DFT results

crystal & symmetry & theory & result \\
\hline
RbCeBr5 & C2/c & r2SCAN+rVV10 & closest Ce–Br contact distance 2.71 Å; closest Rb–Br contact distance 3.42 Å \\
O3-NaScO$_{2}$ & - & DFT (r2SCAN) & single-crystal elastic constant C11 288 GPa; single-crystal elastic constant C12 72.1 GPa; single-crystal elastic constant C13 41.2 GPa; single-crystal elastic constant C33 182 GPa; single-crystal elastic constant C44 55.2 GPa; single-crystal elastic constant C14 -1.4 GPa \\
LiLa3SnS7 & P63 & r2SCAN shifted to the HSE06 gap & refractive index extrapolated to infinite wavelength 2.49; optical dielectric constant 6.19; n(589 nm) 2.63; Δn(λ → ∞) 0.003; birefringence at 589 nm 0.009; Abbe number V$_{d}$ 13 \\
Ag2Cd3Cl8 & C2/m & r2SCAN+SOC & valence-band spin splitting 0.00 meV; valence-band spin-splitting constant 0.00 eV Å; conduction-band spin splitting Δ$_{c}$ 0.00 meV; conduction band spin splitting parameter α$_{c}$ 0.00 eV Å \\
RbAg$_{2}$SbSe$_{4}$ & I-42m & hybrid DFT (HSE06) & calculated E$_{g}$ (direct) 1.33 eV; calculated band gap with SOC 0.73 eV; calculated lowest direct energy gap with spin–orbit effects 1.34 eV \\
BaSrPd$_{4}$In$_{2}$ & P-6m2 & DFT (r2SCAN) & DOS at the Fermi level 0.49 per eV per atom \\
V$_{3}$MnRu$_{2}$ & P4/mmm & DFT (r2SCAN) & average spin moment per Mn atom including induced moments 2.17 μB \\
BaRhIn & Pnma & DFT (r2SCAN) & average net Bader charge per Ba atom 1.11 e; average net Bader charge per Rh atom -1.17 e; average net Bader charge per In atom 0.06 e \\